{"formula": "Zr7N8", "sg": "No. 2", "case": "(-212)-oriented surface", "xc": "GGA-PBEsol", "surface energy [J/m²]": 1.44}
{"formula": "dhcp lanthanum metal", "case": "(10-12)-oriented surface", "xc": "r2SCAN+rVV10", "surface energy [J/m²]": 0.90}
{"formula": "Mn2CuAl3", "sg": "No. 65", "case": "(151)-oriented surface", "xc": "r²SCAN", "surface energy [J/m²]": 1.70}
{"formula": "HfZr4C4", "sg": "No. 2", "case": "(113)-oriented surface", "xc": "r²SCAN", "surface energy [J/m²]": 1.88}
{"formula": "h-zirconium ruthenium phosphide", "sg": "No. 189", "case": "(21-31)-oriented surface", "xc": "r²SCAN", "surface energy [J/m²]": 2.04}
{"formula": "NdCo9Ga4", "sg": "No. 140", "case": "(101)-oriented surface", "xc": "r²SCAN", "surface energy [J/m²]": 1.89}
{"formula": "Dy5Zn3", "sg": "No. 140", "case": "(211)-oriented surface", "xc": "r²SCAN", "surface energy [J/m²]": 1.18}
{"formula": "AgZn2AlS4", "sg": "I-42m", "case": "(101) surface", "xc": "r²SCAN", "surface energy [J/m²]": 0.57}
{"formula": "La2S3", "sg": "Pnma", "case": "(101) surface", "xc": "r2SCAN+rVV10", "surface energy [J/m²]": 0.84}
{"formula": "AgZn3InS5", "sg": "No. 4", "case": "(10-3)-oriented surface", "xc": "r²SCAN", "surface energy [J/m²]": 0.38}
{"formula": "Y2CdS4 thiospinel", "case": "(100)-oriented surface", "xc": "r²SCAN", "remark": "may be polar", "surface energy [J/m²]": 0.78}
{"formula": "Sr2As", "sg": "I4/mmm", "case": "(101) surface", "xc": "r²SCAN", "surface energy [J/m²]": 0.42}
{"formula": "Th2ZnGa3", "sg": "No. 69", "case": "(102)-oriented surface", "xc": "r2SCAN+rVV10", "surface energy [J/m²]": 1.51}
{"formula": "ordered Zr0.5Ti0.5Se2", "sg": "No. 10", "case": "(001)-oriented surface", "xc": "r2SCAN+rVV10", "surface energy [J/m²]": 0.17}
{"formula": "Ba3Ta6Si4O26", "sg": "P-62m", "case": "(10-10) surface", "xc": "r²SCAN", "surface energy [J/m²]": 1.15}
{"formula": "Zr3Sn4Sb2", "sg": "No. 5", "case": "(021)-oriented surface", "xc": "r²SCAN", "surface energy [J/m²]": 1.03}